According to DFT-r2SCAN, beryllium on the silicon site neighboring vanadium on the silicon site in 4H-silicon carbide (4H, charge -1, sites Si[4 C, 1.88–1.89 Å] and Si[4 C, 1.89–1.90 Å]) has a mean Bader charge on 2 Si atoms at 3.4 Å from the defect centre of 2.73 e, a Bader partial charge q on one silicon atom lying 3.7 Å from the defect center of 2.73 e, a mean Bader charge on 2 Si atoms at 4.0 Å from the defect centre of 2.73 e and a mean Bader charge on 2 Si atoms at 4.3 Å from the defect centre of 2.73 e.